Simulation summary

| formula | space group | case | theory | volume [Å³ per atom] |
|---|---|---|---|---|
| FeMn$_3$Ni$_3$ | R3m | - | PET-MAD-S 1.6 (machine-learned potential) | 10.3 |
| chalcopyrite MgSiN$_2$ | - | +2.4% isotropic strain within the (001) plane | LAK | 10.7 |